PET-OMAD-S (machine-learned potential) run on trigonal Cd2 Pb1 Se1 Te2 [P3m1, #156], at 1 GPa finished: mean atomic volume = 35 Å³ per atom
LDA run on AsSO [I4/mmm] (remark: without LO-TO splitting) finished: highest-frequency Γ mode without LO–TO splitting = 515 cm^-1
HSE06+D3 run on monoclinic Cd1 F1 O2 Sb1 [P21/m, #11], -2% strain applied along the [010] axis finished: longest O bond length in the first coordination shell = 2.105 Å, mean ε_trans = 1.239 %
PBEsol run on rhombohedral Co2 Cu5 [R-3m, #166] finished: mean atomic volume = 11 Å³ per atom
PET-OMAD-S (machine-learned potential) run on monoclinic Hg6 Pb1 S8 Zn1 [Pm, #6] finished: bulk elastic modulus = 55 GPa
LDA+U run on monoclinic Au2 Co2 O6 Te1 [C2/m, #12] (remark: doubtful: the gap is so narrow that the bands may be crossed or inverted) finished: theoretical bandgap energy = 0.1 eV
PBEsol run on Ga6As3P2Sb [Cm], +3% uniaxial strain along [001] finished: E_strain = 6.667 meV/atom, uniaxial stress (+ tensile, − compressive) = 3.127 GPa
mBEEF run on rhombohedral Mg2 O6 W1 Yb1 [R3, #146] (remark: 4f levels left out) finished: theoretical minimum direct energy gap = 3.794 eV
rigid-ion Morse (force field) run on orthorhombic Ge1 O8 Sn1 Sr4 [Cmmm, #65] finished: lowest zone-center optical phonon frequency (negative if imaginary) = 97.31 cm^-1
vdW-DF2 run on tetragonal In1 N2 Ti6 Tl1 [P4/mmm, #123] finished: heat of formation = -0.7 eV per atom
PBEsol run on orthorhombic Ag2 Ba1 P1 Sb1 Sr1 [Imm2, #44] finished: DOS near E_F (about ±0.4 eV) = 0.203 states/eV per atom
PBEsol run on hcp aluminum [P63/mmc, #194] finished: elastic constant C13 = 55.79 GPa, elastic constant C33 = 123.5 GPa, elastic constant C44 = 14.76 GPa, ν_VRH = 0.366, aggregate compressional wave velocity V_P = 6.341 km/s, transverse sound velocity v_t of the polycrystalline aggregate = 2.913 km/s; vs measured: Al (Fm-3m): longitudinal speed of sound = 6.42 km/s (298 K); Al (face-centered cubic, Fm-3m): Poisson's ratio = 0.34; Al (phase not stated): transverse speed of sound = 3.04 km/s (298 K, orientation average)
PBEsol run on orthorhombic Ga2 La1 Zn4 [Cmmm, #65], at 5 GPa finished: mean atomic volume = 17 Å³ per atom
MS0 run on orthorhombic Ge1 Pd1 Si1 Y1 [Cmcm, #63] finished: DOS near E_F (about ±0.2 eV) = 0.286 states/eV per atom
PBEsol run on tetragonal Co1 Ge1 Rh2 [I4/mmm, #139] finished: density = 10.91 g/cc, mean NN distance = 2.582 Å, a-axis lattice constant = 3.884 Å, lattice parameter c = 6.806 Å, ⟨d⟩ from the Ge site to its 12 NNs = 2.637 Å
mBEEF run on tetragonal indium bismuthide [P4/nmm, #129], biaxial ε_∥ = +0.8%, (110) plane (remark: doubtful: the k-mesh, or the interpolation on it, may be too coarse) finished: DOS near E_F (about ±0.2 eV) = 0.233 states/eV per atom, Fermi-surface average of v_F = 6.285 10⁵ m/s
PET-OMAD-S (machine-learned potential) run on orthorhombic Ir1 Mo3 Pt1 Ru1 [Amm2, #38] finished: mean atomic volume = 15 Å³ per atom
HSE06 run on rhombohedral Al4 Cd1 Sb4 Se1 [R3m, #160], -1.2% strain applied along the [11-20] axis finished: mean atomic volume = 29 Å³ per atom
vdW-DF3-opt2 run on hexagonal Pd1 Se2 Zr6 [P-62m, #189], at 15 GPa finished: mean atomic volume = 18 Å³ per atom
B1WC run on trigonal Be1 Na2 P2 Pb1 [P3m1, #156], biaxial ε_∥ = -1%, (0001) plane finished: theoretical minimum direct energy gap = 1.285 eV, E_strain = 2.105 meV/atom, average of the two in-plane principal stresses (tension taken as positive) = -1.441 GPa
MACE-MPA-0 (machine-learned potential) run on tetragonal Cr1 Ta2 [I4/mmm, #139] finished: mean atomic volume = 16 Å³ per atom
r²SCAN+SOC run on hexagonal Lu1 Ni5 [P6/mmm, #191] finished: magnetic moment per atom = 0.3 μB per atom
HSEsol run on S2 Se2 Si1 Sn1, two-dimensional (2D) nanosheet finished: theoretical minimum direct energy gap = 1.321 eV
BEEF-vdW run on Ta2Hf3CrN6 [C2/m], on the lattice of Ta2W3CrN6 finished: DOS near E_F (about ±0.4 eV) = 0.370 states/eV per atom